According to r2SCAN molecular dynamics, one impact of a neutral 25 eV H atom on reconstructed amorphous Al2O3 with F (incident along the normal, on a line that passes 1.32 Å from F 0.7 Å above the top and 1.45 Å from Al 0.5 Å below the top, slab at 0 K) (remark: one trajectory, not a mean; a learned potential made the glass) has a H projectile depth at deepest penetration (from the topmost host atom, positive downward) of 1.50 Å, a distance of closest approach between the projectile and any Al atom of 0.91 Å, a distance of closest approach between the projectile and any F atom of 1.32 Å, a distance of closest approach between the projectile and any O atom of 0.62 Å, a maximum Al recoil energy in the slab of 1.11 eV and a maximum O recoil energy in the slab of 1.45 eV.

According to r2SCAN molecular dynamics, one impact of a neutral 25 eV H atom on substrate-free single-layer h-BN (incident along the normal, aimed at a point 0.1 Å from the highest B atom, on a line that passes 0.10 Å from B at the top and 1.38 Å from N at the top, slab at 0 K) (remark: one trajectory, not a mean) has a H projectile depth at deepest penetration (from the topmost host atom, positive downward) of -0.51 Å, a distance of closest approach between the projectile and any B atom of 0.54 Å, a distance of closest approach between the projectile and any N atom of 1.45 Å, a maximum B recoil energy in the slab of 5.87 eV and a maximum N recoil energy in the slab of 0.81 eV.